First-principles data

tetragonal Zn2BeP2 (I41/amd, #141)
functional: an optimally tuned hybrid (PBE-based)
tuned share of exact exchange at short range: 23.7 %
spread of the Wannier function that it's tuned on: 3.01 Å²

trigonal NH4NaLi2Lu3Be2F17 (P31c, #159)
functional: an optimally tuned hybrid (PBE-based)
tuned share of exact exchange at short range: 47.5 %
spread of the Wannier function that it's tuned on: 0.63 Å²

PbTi3O7 (P21/m)
functional: an optimally tuned hybrid (PBE-based)
tuned share of exact exchange at short range: 19.1 %
spread of the Wannier function that it's tuned on: 2.07 Å²

orthorhombic ordered InBr0.5Cl0.5 (Amm2, #38)
functional: an optimally tuned hybrid (PBE-based)
tuned share of exact exchange at short range: 38.1 %
spread of the Wannier function that it's tuned on: 2.90 Å²